| crystal | symmetry | theory | electron-phonon coupling constant λ |
|---|---|---|---|
| HfBeSi | P63/mmc | linear response in PBEsol | 0.11 |
| ZrBeSi | P63/mmc | linear response in PBEsol | 0.11 |